Within r2SCAN meta-GGA, interstitial Ta in Zn4SeS3 (P-43m) (an ordered alloy) (remark: the spin is unsure; a lower state may be missing) is found to have a local magnetic moment on the Ta atom in charge state +2, within its PAW sphere of 1.68 μ_B and a local magnetic moment on the Ta atom in charge state +1, within its PAW sphere of 1.21 μ_B.